interstitial H near the interface of SiO2 on relaxed Si0.75Ge0.25(001) (8.6 Å into the Si0.75Ge0.25 from interface 1, bonded to 2 Si at charge +1, bonded to 1 Si at charge -1) was studied in TASK (remark: one site in one model; a metastable level in HSE06; the same calculation in HSE06 missed its lab check), where its E(+1/0) − E$_{V}$, with E$_{V}$ of Si$_{0.75}$Ge$_{0.25}$ equals 0.57 eV.